Computed values

- Pt2Pd2Ni5 (C2/m), (100) surface, 20.8 Å film: r²SCAN (remark: doubtful: it includes the strain energy of another functional's geometry) surface energy σ 2.1 J/m²
- Ca₂Mg₃Y (P4/mmm, tetragonal), cadmium atom occupying a magnesium lattice site (14-fold site), sublattice concentration 1/12: GGA-PBEsol DOS near EF (about ±0.4 eV) 0.912 states/eV per atom
- MoRh₂Co (I4/mmm, tetragonal): GGA-PBEsol (remark: without LO-TO splitting) highest-frequency Γ mode without LO–TO splitting 231 cm^-1
- Mg₃YCu₃, (0001)-oriented film, thickness t ≈ 9 Å (ordered-cell indices), Li substitution at the outermost Mg sites: GGA-PBEsol average distance from each atom to its closest neighbor 2.569 Å, separation of the outermost nuclei along the surface normal 6.997 Å, separation between a replacement atom and the closest atom in the rest of the thin film 2.613 Å
- SrNiSi (P2₁3, cubic), (001)-oriented surface, 9.4 Å thick film: HSEsol theoretical VBM–CBM gap 0.0 eV
- V₃WRu₂ (Cmmm, orthorhombic), (010)-oriented surface, 19.1 Å thick film: HSEsol theoretical VBM–CBM gap 0.0 eV
- Cs₂SnZn₂Te₄ (C2/m, monoclinic), (010)-oriented surface, 9.0 Å thick film: r2SCAN+SOC (remark: doubtful: it includes the strain energy of another functional's geometry) surface energy σ 0.2 J/m²
- CuAu-type NbIr: OFR2 DOS near EF (about ±0.4 eV) 0.851 states/eV per atom
- Ag₃CuAl₃ (I4mm, tetragonal), (110)-oriented surface, 6.3 Å thick film: GGA-PBEsol work function Φ 4.5 eV
- HgGeTe (P3m1): r²SCAN DOS near EF (about ±0.4 eV) 0.133 states/eV per atom
- cobalt digermanide (CoGe₂) (C2/m, monoclinic), (100)-oriented surface, 10.8 Å thick film: r²SCAN theoretical VBM–CBM gap 0.0 eV [measured: bulk CoGe2 (phase not stated): band gap = 0 eV (metallic, no gap)]
- Ti₂Nb₃Ru₅ (C2/m, monoclinic), (100)-oriented surface, 6.5 Å thick film: GGA-PBEsol work function Φ 4.0 eV